[r²SCAN] orthorhombic W3Mo2C5 (Amm2, No. 38): electron-phonon coupling constant λ = 0.167, electrons' mean free path at 300 K = 22.55 nm
[r²SCAN] orthorhombic Al5TaTi2 (Pmmm, No. 47): electron-phonon coupling constant λ = 0.230, electrons' mean free path at 300 K = 12.52 nm
[r²SCAN] ScInZr2N4 (Cmmm): electron-phonon coupling constant λ = 0.588, electrons' mean free path at 300 K = 5.624 nm
[r²SCAN] monoclinic MoVTi2C4 (P2/m, No. 10): electron-phonon coupling constant λ = 0.688, electrons' mean free path at 300 K = 3.283 nm
[r²SCAN] ZnScIrPt (F-43m): electron-phonon coupling constant λ = 0.131, electrons' mean free path at 300 K = 25.28 nm
[r²SCAN] orthorhombic Ga3ZnSr2 (Pmm2, No. 25): electron-phonon coupling constant λ = 0.482, electrons' mean free path at 300 K = 5.115 nm
[r²SCAN] cubic InTi3 (Pm-3n, No. 223): electron-phonon coupling constant λ = 0.593, electrons' mean free path at 300 K = 2.071 nm
[r²SCAN] trigonal B4N3As (P3m1, No. 156), (0001) in-plane biaxial strain of +2.4% (remark: doubtful: the k-mesh, or the interpolation on it, may be too coarse): electron-phonon coupling constant λ = 0.465